Calculated properties

ordered AlP₀.₂As₀.₈ in I4̄ by PET-OMat-S+D3(BJ) (machine-learned potential) → volume 22.2 Å^3/atom
CrFeAs₂ in P3̄m1, +0.5% (0001) biaxial strain by MACE-MPA-0 (machine-learned potential) (remark: doubtful: it relaxed to a cell whose proportions differ from the given one's by over 8%) → volume 15.1 Å^3/atom